Task: estimate the hybrid DFT (HSE06) result for manganese substituting for copper (Mn(Cu)) in cubic MgCu4Bi (F-43m, no. 216) (1-in-16 replacement) (remark: doubtful).
Answer: substitution energy 0.2 eV

Q: What does DFT (r2SCAN) give for lithium substituting for gallium (Li(Ga)) in tetragonal MgLa2Ga2 (P4/mbm, no. 127) (1-in-12 replacement)?
A: The substitution energy is 1.3 eV.

Task: estimate the DFT (PBEsol) result for sodium substituting for potassium (Na(K)) in rhombohedral K3Ir2O6 (R-3, no. 148) (1-in-12 replacement).
Answer: substitution energy 0.4 eV

Task: estimate the r²SCAN+SOC result for Ag substituting for Mg in Mg4CuGa (I422) (1 in 16) (remark: doubtful).
Answer: substitution energy 0.1 eV

Q: What does MS2 give for indium substituting for gallium (In(Ga)) in trigonal GaAl5 (P-3m1, no. 164) (1-in-4 replacement) (remark: doubtful: it includes the strain energy of another functional's geometry)?
A: The substitution energy is 0.5 eV.

Q: What does DFT (r2SCAN) give for selenium substituting for arsenic (Se(As)) (site 2 of 4) in monoclinic BaIn2As2 (P2/m, no. 10) (1-in-16 replacement) (remark: doubtful)?
A: The substitution energy is -0.2 eV.

Q: What does hybrid DFT (HSE06) give for Mo substituting for Nb in Ta2NbCN2 (P3m1) (1 in 4)?
A: The substitution energy is 0.4 eV.

Task: estimate the DFT (PBEsol) result for sulfur substituting for phosphorus (S(P)) (3-fold site) in hexagonal Y2Ni12P7 (P-6, no. 174) (1-in-14 replacement).
Answer: substitution energy 0.6 eV

Task: estimate the DFT (r2SCAN) result for cadmium substituting for zinc (Cd(Zn)) (site 3 of 3) in tetragonal Ca2Zn4AlGe3 (P-4m2, no. 115) (1-in-16 replacement).
Answer: substitution energy 0.6 eV

Task: estimate the DFT (r2SCAN) result for Cu substituting for Ni in VNiP (P-62m) (1 in 9).
Answer: substitution energy 1.1 eV

Task: estimate the SCAN result for Be substituting for Si in FeSi2 (P4/mmm) (1 in 16) (remark: doubtful: it includes the strain energy of another functional's geometry).
Answer: substitution energy -0.2 eV

Task: estimate the optB88-vdW result for antimony substituting for molybdenum (Sb(Mo)) in monoclinic W3MoS3Se5 (Pm, no. 6) (1-in-4 replacement) (remark: doubtful: it includes the strain energy of another functional's geometry).
Answer: substitution energy 5.0 eV

Task: estimate the PET-OMat-S (machine-learned potential) result for silver substituting for zinc (Ag(Zn)) in tetragonal Sc4ZrZn (P4/mmm, no. 123) (1-in-4 replacement).
Answer: substitution energy 0.3 eV

Q: What does PET-OMat-S (machine-learned potential) give for cadmium substituting for indium (Cd(In)) (site 1 of 2) in rhombohedral ScInO3 (R3, no. 146) (1-in-8 replacement)?
A: The substitution energy is 2.4 eV.

Task: estimate the PET-OMAD-S (machine-learned potential) result for lead substituting for silver (Pb(Ag)) in chalcopyrite AgAlS2 (I-42d, no. 122) (1-in-8 replacement).
Answer: substitution energy 0.8 eV

Q: What does hybrid DFT (HSE06) give for S substituting for Se in chalcopyrite AgAlSe2 (I-42d) (1 in 16)?
A: The substitution energy is -0.2 eV.